DFT results

Task: estimate the phonons at Γ and the response to a field (r2SCAN+rVV10) result for ScSiTe$_3$ (R$\bar{3}$) (temperature: 600, bands: hse06, carriers: electrons, doping: 19).
Answer: zero-frequency dielectric constant ε(0) given to AMSET 12.8 and effective polar-mode energy E$_{po}$ 30 meV

Task: estimate the r2SCAN+rVV10 result for Li$_2$MgSe$_2$ (P4$_2$/nmc).
Answer: K$_0$ 41 GPa

Q: What does G0W0 from r2SCAN, with spin-orbit coupling where it matters, averaged at 300 K, over all directions give for LiBeP (P6$_3$mc) (start: r²SCAN, carriers: both)?
A: The mean effective mass of conduction electrons from one-shot GW is 0.42 m0 and the average effective mass of holes in one-shot GW is 0.30 m0.

Task: estimate the DD-r2SCANH result for Na$_2$S$_3$ (C2/c).
Answer: bandgap difference (lowest direct − fundamental, DD-r2SCANH) 0.00 eV

Q: What does r²SCAN give for MgMnPd (P4/nmm)?
A: The K$_0$ is 78 GPa.

Q: What does HSEsol give for LiAl$_3$GeSb$_2$ (Imm2)?
A: The volume is 24 Å³/atom.

Q: What does HSE give for LiAl2PN4 (Pmn21)?
A: The calculated lowest direct bandgap is 6.14 eV, the crystal density is 3.12 g cm⁻³ and the energy relative to competing phases is -22 meV/atom.

Q: What does r2SCAN+rVV10 give for CsTl$_3$Sn$_4$S$_6$ (P$\bar{1}$)?
A: The calculated energy gap is 1.3 eV.

Q: What does HSE give for Ge$_3$AsP (C2/m)?
A: The calculated energy gap is 0.5 eV.

Q: What does r²SCAN give for PdAu$_3$H (R$\bar{3}$m)?
A: The net magnetic moment μ is 0.0 μB/atom.

Task: estimate the Boltzmann equation in PET-MAD, on a structure that the potential relaxed and DFT didn't result for CuCdScO3 (R3m) (temperature: 300).
Answer: coherence (tunnelling) conductivity normalised to total κ$_L$ at 300 K (BTE, MLIP force constants) 5.04 %, proportion of heat-carrying phonon scattering due to 4-phonon interactions at 300 K (Peierls-Boltzmann equation, machine-learning force field) 18.5 %, cutoff MFP giving half of the total lattice thermal conductivity at 300 K by the BTE with a machine-learned force field 14.7 nm, κ$_{ph}$(300 K) along a from Boltzmann transport with a machine-learned force field 3.77 W m-1 K-1, BTE-calculated LTC along the b axis at 300 K using a machine-learning force field (MLFF) 3.77 W m-1 K-1 and c-axis lattice thermal conductivity at 300 K from the Boltzmann transport equation with a machine-learned potential 4.42 W m-1 K-1

Q: What does r²SCAN give for LiCuBe7 (I41md)?
A: The enthalpy of formation is 0.0 eV per atom.